| Compound | Space group | System | Method | Result |
|---|---|---|---|---|
| Ti3NbCo8 | Cm | Zr replacing Ti (Zr(Ti)) (next to 12 Co and 4 Ti), 1 in 9 | r2SCAN | a-axis length 8.116 Å; b-axis lattice constant 4.686 Å; cell length c 8.114 Å; average of the 16 shortest interatomic distances from the doping site 2.816 Å; per-atom volume change ΔV/V_0 1.043 % |
| HfZr5S2Se10 | P1 | - | evGW0@r2SCAN | calculated energy gap 1.17 eV |